At the r2SCAN on HSE06 geometries level, a titanium–boron defect pair (Ti_{Hf}–B_{Si}) in HfSiO4 (I41/amd) (charge 0, spin 1/2, about Cs symmetry, nucleus: Ti with 8 O at 1.98 to 2.28 Å, part of the defect, 2.03 Å from the atom with the most spin) (remark: not checked against measurements; a lower, rearranged state exists) shows a quadrupole coupling constant eQV_zz/h for titanium-47 of 34.2 MHz.
At the PBEsol level, the band of the Si-O stretch of O bonded to Hf and Si (mixed with the Hf-O stretch of O bonded to Hf and Si; one mode per cell) at the reacting site before the step O-HfCl3* + Me2NNH2 → O-HfCl2(NHNMe2)* + HCl (earlier: HfCl4 binds at O-H and loses Cl as HCl) on α-cristobalite SiO2(101) surface with 4.9 single silanol groups per nm² (slab model with a cell area of 1.6 nm²) (remark: not checked against measurements) shows an IR band intensity per simulation cell (electric field along the surface normal) of 400 km/mol.
At the HISS level, a Ga vacancy with added H near the interface of SiO2 on the polar faces of GaN (3.3 Å into the GaN from interface 1, the Ga face, (0001), of GaN against SiO2) (remark: one site in one model; not checked against measurements) shows a detachment energy of hydrogen as a free atom, with the charge state staying at 0 of 4.88 eV, a detachment energy of hydrogen as a free atom, with the charge state staying at -1 of 4.85 eV, a detachment energy of hydrogen as a free atom, with the charge state staying at -2 of 5.06 eV, a hydrogen binding energy referenced to the isolated atom (Fermi energy at the center of the GaN bandgap, positive if favorable) of 4.96 eV and an energy cost of removing the bound H as a free atom with E_F at the conduction band edge of GaN of 3.69 eV.
At the r2SCAN level, wz-ZnS with a cation-site Mg concentration of 25% (no applied stress, one quasirandom Zn36Mg12S48 supercell, single-domain homogeneous reversal by way of the h-BN-type structure) (remark: the same calculation in r2SCAN+rVV10 missed its lab check; real films switch at far lower fields) shows a theoretical intrinsic coercivity from the steepest slope of the polarization-reversal path, forward of 31.0 MV/cm and an E_c,int from the path's maximum slope, backward direction of 30.8 MV/cm.
According to RPBE ΔSCF on r2SCAN+rVV10 geometries, a C atom (bonded to 3 H and C; one of 2 alike) of intact adsorbed Et2S on bare Cu(111) (coverage 1.14 per nm²) (remark: not checked against measurements; the hole is probably overscreened in this small cell) has a core-level C 1s binding-energy shift (relative to C bonded to 3 H and C in gaseous Et2S, after adding the adsorbate-free surface's work function) of -0.56 eV.
According to HSE06 on r2SCAN geometries, a Zn atom (bonded to 4 O; 3.59 Å from the defect) at an O vacancy (charge 0; the missing O was bonded to 2 In and 2 Zn; nearest metals In at 1.7 Å, Zn at 1.7 Å, In at 2.4 Å, Zn at 2.7 Å and Zn at 3.1 Å) in amorphous indium gallium zinc oxide with an atomic ratio of In:Ga:Zn = 5:1:6 (remark: such values missed their lab check; a learned potential made the glass) has a ⁶⁷Zn NMR quadrupolar coupling parameter C_Q of 17.9 MHz.
According to DD-PBE0 on HSE06 geometries, an interstitial hydrogen atom neighboring a substitutional vanadium impurity at the silicon site in 4H-SiC (4H, charge state -1, S = 1/2, hexagonal Si site, approximately Cs symmetry) (remark: a mean over unlike nuclei or directions) has a sum of C atomic spin populations of -0.04 electrons, a sum of H atomic spin populations of 0.03 electrons, a sum of Si atomic spin populations of 0.07 electrons and a sum of V atomic spin populations of 0.95 electrons.
At the r2SCAN level, one helium atom introduced into the amorphous Ta2N structure (not ZPE-corrected, mean across cells) (remark: not checked against measurements; a cell of the glass isn't fully settled; the settled glass's own saddles weren't calculated, which makes the barrier unsure; a most stable site has a host atom moved to another place, and a lower one may have been missed; one hop may have a higher saddle; for H in metallic glasses such barriers are mostly above the measured ones; a learned potential made the glass) shows an activation energy for diffusion of 2.78 eV.